Computed values

Calculations on trigonal Cu<sub>6</sub>InSn (P-3m1, No. 164) (2 + 2 superlattice) with SevenNet-0 (machine-learned potential) yield a shear modulus (Hill average) of 17.48 GPa, a Young's modulus (Hill average) of 49.76 GPa, a Poisson's ratio (Hill average) of 0.423, a longitudinal speed of sound in a polycrystal of 3.844 km/s, a transverse speed of sound in a polycrystal of 1.403 km/s and an elastic Debye temperature of 195.1 K.
Calculations on orthorhombic Ag<sub>6</sub>InSn (Cmme, No. 67) (2 + 2 superlattice) with PET-OMat-S (machine-learned potential) yield a shear modulus (Hill average) of 9.43 GPa, a Young's modulus (Hill average) of 27.10 GPa, a Poisson's ratio (Hill average) of 0.436, a longitudinal speed of sound in a polycrystal of 2.966 km/s, a transverse speed of sound in a polycrystal of 0.997 km/s and an elastic Debye temperature of 125.9 K.
Calculations on tetragonal SiS<sub>2</sub> (I-42d, No. 122) with optB88-vdW yield a shear modulus (Hill average) of 22.18 GPa, a Young's modulus (Hill average) of 54.52 GPa, an elastic constant C11 of 60.80 GPa, an elastic constant C12 of 1.88 GPa, an elastic constant C13 of 35.98 GPa and an elastic constant C33 of 61.57 GPa.
Calculations on tetragonal SrMg<sub>2</sub>CuIn (I4mm, No. 107) with MACE-MPA-0 (machine-learned potential) yield a shear modulus (Hill average) of 13.67 GPa, a Young's modulus (Hill average) of 36.20 GPa, an elastic constant C11 of 40.86 GPa, an elastic constant C12 of 28.44 GPa, an elastic constant C13 of 31.87 GPa and an elastic constant C33 of 44.34 GPa.
Calculations on orthorhombic ScInN<sub>2</sub> (Pmm2, No. 25) (3 + 3 superlattice) with SevenNet-0 (machine-learned potential) yield a shear modulus (Hill average) of 46.10 GPa, a Young's modulus (Hill average) of 123.5 GPa, a Poisson's ratio (Hill average) of 0.339, a longitudinal speed of sound in a polycrystal of 6.113 km/s, a transverse speed of sound in a polycrystal of 3.015 km/s and an elastic Debye temperature of 405.3 K.
Calculations on monoclinic In<sub>4</sub>HgSeTeS (P2/m, No. 10) (1 + 1 superlattice) with PET-MAD-S 1.6 (machine-learned potential) yield a shear modulus (Hill average) of 20.28 GPa, a Young's modulus (Hill average) of 53.08 GPa, a highest zone-centre vibration of the computed cell of 154.4 cm⁻¹, a Poisson's ratio (Hill average) of 0.309, a longitudinal speed of sound in a polycrystal of 3.198 km/s and a transverse speed of sound in a polycrystal of 1.681 km/s.
Calculations on monoclinic BaSrAg<sub>4</sub>Pd<sub>2</sub> (C2/m, No. 12) (2 + 2 superlattice) with PET-OMAD-S (machine-learned potential) yield a shear modulus (Hill average) of 18.07 GPa, a Young's modulus (Hill average) of 47.48 GPa, a Poisson's ratio (Hill average) of 0.314, a longitudinal speed of sound in a polycrystal of 2.881 km/s, a transverse speed of sound in a polycrystal of 1.500 km/s and an elastic Debye temperature of 177.1 K.
Calculations on hexagonal Ti<sub>2</sub>ON (P-62m, No. 189) (1 + 1 superlattice) with SevenNet-l3i5 (machine-learned potential) yield a shear modulus (Hill average) of 88.14 GPa, a Young's modulus (Hill average) of 225.9 GPa, an elastic constant C11 of 326.4 GPa, an elastic constant C12 of 201.2 GPa, an elastic constant C13 of 49.11 GPa and an elastic constant C33 of 323.4 GPa.
Calculations on monoclinic Sc<sub>2</sub>MnFeCoAl (P2/m, No. 10) (2 + 2 superlattice) with PET-OMat-S (machine-learned potential) yield a shear modulus (Hill average) of 51.32 GPa, a Young's modulus (Hill average) of 128.3 GPa, a Poisson's ratio (Hill average) of 0.250, a longitudinal speed of sound in a polycrystal of 5.378 km/s, a transverse speed of sound in a polycrystal of 3.106 km/s and an elastic Debye temperature of 417.1 K.
Calculations on orthorhombic Rh<sub>10</sub>SnPb (Cmmm, No. 65) (1 + 1 superlattice) with PET-OMat-S (machine-learned potential) yield a shear modulus (Hill average) of 83.70 GPa, a Young's modulus (Hill average) of 220.5 GPa, a Poisson's ratio (Hill average) of 0.317, a longitudinal speed of sound in a polycrystal of 5.050 km/s, a transverse speed of sound in a polycrystal of 2.612 km/s and an elastic Debye temperature of 350.8 K.
Calculations on orthorhombic SnGeO<sub>4</sub> (Cmmm, No. 65) (1 + 1 superlattice) with rigid-ion Morse (force field) yield a shear modulus (Hill average) of 136.7 GPa, a Young's modulus (Hill average) of 346.2 GPa, a Poisson's ratio (Hill average) of 0.267, a longitudinal speed of sound in a polycrystal of 8.040 km/s, a transverse speed of sound in a polycrystal of 4.535 km/s and an elastic Debye temperature of 683.0 K.
Calculations on monoclinic CrMoB<sub>3</sub> (C2/m, No. 12) (2 + 2 superlattice) with MACE-MPA-0 (machine-learned potential) yield a shear modulus (Hill average) of 193.6 GPa, a Young's modulus (Hill average) of 482.4 GPa, a Poisson's ratio (Hill average) of 0.246, a longitudinal speed of sound in a polycrystal of 9.144 km/s, a transverse speed of sound in a polycrystal of 5.309 km/s and an elastic Debye temperature of 852.1 K.